Computed values

SiCl2 adsorbed on the bare (111) facet of Cu, molecular adsorption, coverage 1.14 nm⁻² | r2SCAN+rVV10 (remark: this method missed its lab check; a lower site may have been missed; at best metastable, as a reacted form is lower in r2SCAN+rVV10) | adsorption energy, negative when adsorption is favourable: -2.37 eV
ZnO (P63mc) with Ge on 2.78% of the Zn sites (1.2×10²¹ cm⁻³), periodic array of neutral dopants, at the undoped r2SCAN lattice, no spin-orbit coupling | TASK on r2SCAN geometries (remark: the same calculation in HSE06 missed its lab check) | optical effective mass of the conduction electrons: 0.548 m0 | bare free-carrier plasmon energy: 2.43 eV
beta-molybdenum disilicide, chromium interstitial | DFT (r2SCAN) (remark: may be far off, from a poor partition) | Q_Bader(Cr), q = +2: -0.53 e | Q_Bader(Cr), q = +1: -0.58 e
TiAl [P4/mmm], indices of the four-atom cell | DFT (r2SCAN) (remark: not checked against measurements) | area-normalized bulk ballistic conductance G_bal/A along [100] at 300 K: 0.853 ×10¹⁵ S/m²